Calculated properties

crystal  case  method  remark  result
clean 2×1-reconstructed Si(001) surface  band of the antisymmetric Si-Cl stretch of Cl bonded to Si (2 modes per cell) at the reacting site after the step SiHCl3(g) → SiCl3* + H* (at the two atoms of one dimer (bare Si and bare Si)), cell area 2.4 nm²  rev-vdW-DF2  the product may have lower forms  ⟨d⟩ of the stretching bonds 2.068 Å
amorphous SiO2 surface carrying 4.1 × 10¹⁴ OH/cm²  band of the symmetric Si-Cl stretch of Cl bonded to Si (mixed with the motion of the slab's own bonds; skeletal bend at Si bonded to three Cl and O; one mode per cell) at the reacting site before the step O-H* + O-SiCl3* → (O)2SiCl2* + HCl (earlier: SiCl4 binds at O-H and loses Cl as HCl), cell area 1.5 nm²  r2SCAN+rVV10  one small patch, and a learned potential made the glass  ⟨d⟩ of the stretching bonds 2.022 Å; longitudinal Cartesian force constant between the bonded atoms 16.2 eV/Å²